Computed values

We ran GGA-PBEsol on YCoSn in Pnma and found that its computed band gap is 0.00 eV.

When the (001) surface of Na2Cu2ZrS4 in C2/m (13.0 Å film) is calculated with HSE06, the computed band gap is 0.99 eV.

When a (0001)-oriented Rh2Al3 surface in P-3m1 (thickness t = 10.2 Å) is calculated with HISS, the computed band gap is 0.00 eV.

We ran optB88-vdW on Y6In2C in Fm-3m and found that its computed band gap is 0.00 eV.

We ran GGA-PBEsol on MnFe2Ni in P3m1 and found that its computed band gap is 0.00 eV.

When a (010)-oriented TiWB2 surface in Pmc21 (thickness t = 9.0 Å) is calculated with rev-vdW-DF2, the computed band gap is 0.00 eV.

We ran LAK on LiTiRhPb in F-43m and found that its computed band gap is 1.12 eV.

We ran HSE06 on a (110)-oriented BaPdZn2 surface in Cmcm (thickness t = 11.8 Å) and found that its computed band gap is 0.00 eV.

We ran HSE06 on TiNbIr2Co2 in Amm2 and found that its computed band gap is 0.00 eV.

We ran GGA-PBEsol on a sheet of Sb2Se3 and found that its computed band gap is 0.71 eV.

When the (001) surface of Hf2V2C3 in C2/m (5.0 Å film) is calculated with HSE06, the computed band gap is 0.00 eV.

We ran r2SCAN+rVV10 on a (11-20)-oriented CrN2 surface in P-6m2 (thickness t = 9.4 Å) (remark: doubtful) and found that its computed band gap is 0.00 eV.

When LaPtGe3 in Fmm2 is calculated with MS0, the computed band gap is 0.00 eV.

We ran HSE06 on a (110)-oriented ZrTiMoPd surface in F-43m (thickness t = 6.8 Å) and found that its computed band gap is 0.00 eV.

When a (100)-oriented film of LaAg4Al2 (roughly 10 angstroms thick, using the ordered phase's crystallographic axes, outermost silver atoms replaced by lithium) is calculated with HSE06, the computed band gap is 0.00 eV.

When a (010)-oriented Hf2NiGeSi surface in C2/m (thickness t = 3.9 Å) is calculated with HSE06, the computed band gap is 0.00 eV.

We ran TM on a (100)-oriented LaCuAuGe2 surface in I-4m2 (thickness t = 6.4 Å) and found that its computed band gap is 0.00 eV.

When a (10-10)-oriented Mg2Co3Ga surface in P63/mmc (thickness t = 8.4 Å) is calculated with HSE06, the computed band gap is 0.00 eV.

When a (100)-oriented SrAuIn surface in Pnma (thickness t = 7.7 Å) is calculated with HSE12s, the computed band gap is 0.00 eV.

We ran HSE06 on a (001)-oriented B-type Y2O3 surface (thickness t = 5.6 Å) and found that its computed band gap is 2.21 eV. In experiments on bulk Y2O3 (cubic, Ia-3), the band gap is 5.6 eV.

We ran HSEsol on a (11-20)-oriented LiSn3BiTe5 surface in R3m (thickness t = 6.6 Å) and found that its computed band gap is 0.75 eV.

We ran HSE06 on Mg2CdSe3 in C2/m and found that its computed band gap is 1.39 eV.

When a (0001)-oriented Co2GaGe2 surface in P-3m1 (thickness t = 18.9 Å) is calculated with HSE06, the computed band gap is 0.00 eV.

When the (100) surface of BaMg2O3 in Immm (8.9 Å film) is calculated with HSE06, the computed band gap is 3.57 eV.